Calculated properties

At the GFN1-xTB (tight binding) level, cubic WS₃ [Pm3̄m, no. 221] shows a volume per atom of 25 Å^3/atom. According to PET-MAD-S 1.6 (machine-learned potential), CdHgS2 [Cm] has a volume per atom of 26 Å^3/atom.